DFT results

Crystal  System  Method  Remark  Number of contacts per unit area between film N and electrode Pt atoms [per nm²]  Minimum N(film)–Pt(electrode) interatomic distance d_min [Å]  Average contact length d_avg from nitrogen in the film to platinum in the electrode [Å]  Number of contacts per unit area between film Al and electrode Pt atoms [per nm²]  Minimum Al(film)–Pt(electrode) interatomic distance d_min [Å]  Average contact length d_avg from aluminum in the film to platinum in the electrode [Å]
a shorted capacitor of wurtzite Al0.67Sc0.33N (0001) between Pt(111) electrodes  8 cation planes thick, ordered alloy with zigzag chains of the rarer cation, fcc Pt strained to fit the film, single domain, with 1/3 O added for each outermost cation at its top interface, polarized toward the top interface, at the interface that the polarization points toward  r2SCAN+rVV10  not checked against measurements; an interface reacted  10.9  1.98  1.99  3.6  2.45  2.45